Calculated properties

short-circuited Pt(111)/Pca2_1-ZrO2(001)/Pt(111) heterostructure, 8 cation layers, mismatch taken up by straining the fcc Pt, abrupt interfaces, no domain walls, P = 0 taken at cubic fluorite by LDA on r2SCAN+rVV10 geometries (remark: the same calculation in HSE06 missed its lab check; the electrode is strained by up to 5.3%; an electrode reconstructed) → depth of the valence-band maximum below the electrode Fermi level (P toward the interface) 1.24 eV